CsBaI3 (space group Pnma), (001) surface by r²SCAN+rVV10 => surface energy 0.21 J/m²
BaYCuS3 (space group Cmcm, no. 63) by DD-r²SCANH with spin-orbit coupling => computed band gap 2.46 eV